Calculated properties

tetragonal SiSe$_2$(110) (#122), film thickness 12.1 Å / PBE0@PBE / electron affinity 3.55 eV
cubic K$_2$S(111) (#225), film thickness 17.0 Å / DFT-r2SCAN / electron affinity 0.76 eV
orthorhombic GeSi$_3$(110) (#51), H-terminated 6.9 Å slab / optB88-vdW / electron affinity 3.72 eV
orthorhombic Ta$_2$O$_5$(110) (#65), film thickness 3.7 Å / DFT-PBEsol / electron affinity 3.96 eV [measured: Ta2O5 (phase not stated): electron affinity = 3.3 eV]
rhombohedral GaS (#166), 2D sheet, number of layers: 2 / r2SCAN+D4 / electron affinity 3.64 eV
Rb$_2$CaH$_4$, (001) surface slab, roughly 15 Å in thickness, outermost H sites occupied by Br / DFT-HSE06 / electron affinity 1.80 eV
rhombohedral Si$_2$GeSn(11-20) (#160), H-terminated 6.1 Å slab / DFT (LDA) / electron affinity 3.30 eV
trigonal GaScO$_3$ (#156), 2D sheet, 1-layer / DFT-PBEsol (remark: doubtful) / electron affinity 4.88 eV